Hf4RuRh3 (100) in No. 139 (6.8 Å film) was studied in LDA, where its E_vac − EF equals 4.06 eV.
Within mBEEF, neutral C_Si (3-fold site) in ordered Ge0.2Si0.8C in No. 5 (40-atom cell, from the pure elements) (remark: doubtful: it includes the strain energy of another functional's geometry) is found to have a ΔEf of 2.76 eV.
Within r2SCAN, Ca2Au3Zn4Sn in No. 21 is found to have a density of electronic states g(E) within roughly 0.4 eV on either side of the Fermi level of 0.383 states/eV per atom.
CuZnP2O7 in C2/c was studied in mBJ, where its magnetization M equals 0.09 μB/atom.
Within r2SCAN, Br substituting for B (5-fold site) in MgB4 in Pnma (1 in 32) is found to have a substitution energy E_sub of 5.42 eV.
Within HSE06, SrInN in No. 129 is found to have a calculated bandgap of 0.00 eV.
Ag_Cu in YCu2O4 in No. 15 (1 in 8) was studied in PBEsol (remark: doubtful: it relaxed to a cell whose proportions differ from the given one's by over 8%), where its substitution energy E_sub equals 1.30 eV.
HfZrTaS6 in No. 149 was studied in HSE12s, where its calculated bandgap equals 0.00 eV.
Na2AgPO4 (100) in No. 121 (7.2 Å film) was studied in PBEsol, where its EA equals 3.55 eV.
Within TM, TaTi2Si3 in No. 10 is found to have a density of electronic states g(E) within roughly 0.2 eV on either side of the Fermi level of 0.586 states/eV per atom.
The (100) surface of Mg3Zn2 in Immm (8.8 Å film) was studied in r2SCAN+D3(BJ) (remark: doubtful), where its density of electronic states g(E) within roughly 0.2 eV on either side of the Fermi level equals 0.435 states/eV per atom.
Within r2SCAN+SOC, rock-salt YS (001) (13.6 Å film) (remark: doubtful: it includes the strain energy of another functional's geometry) is found to have a surface formation energy of 0.65 J m⁻².
Within PBEsol, a (001) thin film of WCr (about 12 Å thick, with Ta for the outermost W) is found to have a density of electronic states g(E) within roughly 0.2 eV on either side of the Fermi level of 1.202 states/eV per atom.
The (001) surface of Mo2Rh2Pt5 in C2/m (15.6 Å film) was studied in TASK, where its density of electronic states g(E) within roughly 0.2 eV on either side of the Fermi level equals 0.999 states/eV per atom.
Within MACE-MPA-0 (machine-learned potential), ordered BaN3Br0.5Cl0.5 in No. 6 is found to have a ΔEf of -0.97 eV per atom.
Within HSE06, neutral Zn_i in Ba2MgAg3Zn4 in No. 115 (30-atom cell, from the pure elements) (remark: doubtful: it includes the strain energy of another functional's geometry) is found to have a ΔEf of 0.56 eV.